Computed values

According to r2SCAN+rVV10, the reaction O-H* + SiMe4 → O-SiMe3* + CH4 (first ligand exchange) on α-cristobalite SiO2(101) with 4.9 single silanols per nm² (1.63 nm² cell) has a calculated gap between the highest occupied and lowest unoccupied levels of the unreacted thin slab (surface states included) of 6.71 eV, a calculated HOMO–LUMO gap of the thin slab at the TS (including surface states) of 5.78 eV and a calculated thin-slab band gap including surface states after the reaction and removal of any gaseous product of 6.03 eV. According to HSE06-D3(BJ)//r2SCAN+rVV10, the etch step H(g) → H (on the site's neighbour Si), with the surface's Ge-Si parted (the first reaction of H• near the Si-Si back bond of (*GeF)(*Si)2SiF) on Si0.5Ge0.5(100)-(2×1), with one F on each dimer atom (near the site: one Si that starts bonded to Si at 2.35, Ge at 2.40, Ge at 2.40 and Ge at 2.40 Å, 1.22 nm² cell) (remark: its k-points omit Γ, so the gap may be too wide; one random arrangement of the alloy) has a calculated gap between the highest occupied and lowest unoccupied levels of the thin slab before reaction, including surface states of 1.82 eV, a highest occupied orbital energy of the initial slab on the absolute vacuum scale of -7.38 eV, a lowest unoccupied level of the slab relative to the vacuum level before reaction of -5.55 eV and a calculated E_gap (thin slab, incl. surface states, products adsorbed) of 0.81 eV.